DFT results

gaseous Nb(NtBu)(OH)2, name: (tert-butylimido)dihydroxoniobium | ωB97M-V without VV10//ωB97X-D3(BJ) (remark: not checked against measurements) | static isotropic electronic polarizability α_iso 17.0 Å^3
gaseous AlCl(OH2), name: aquachloroaluminium | ωB97M-V without VV10//ωB97X-D3(BJ) (remark: not checked against measurements) | static isotropic electronic polarizability α_iso 9.77 Å^3
gaseous As(vinyl), name: vinylarsenic | ωB97M-V without VV10//ωB97X-D3(BJ) (remark: not checked against measurements) | static isotropic electronic polarizability α_iso 8.80 Å^3
gaseous PtMe2, name: dimethylplatinum | ωB97M-V without VV10//ωB97X-D3(BJ) (remark: not checked against measurements) | static isotropic electronic polarizability α_iso 10.1 Å^3